HSE06 run on Sn5HgSe6 (space group #12), neutral Sn vacancy (site 3 of 3), 36-atom cell finished: D(E) averaged from about 0.4 eV below to about 0.4 eV above E_F = 0.258 states/eV per atom
r2SCAN run on W2V2S5Se3 (space group #156) finished: D(E) averaged from about 0.4 eV below to about 0.4 eV above E_F = 0.168 states/eV per atom, spin polarization P close to the Fermi level = -43.18 %, highest spin moment of any atom = 0.974 μ_B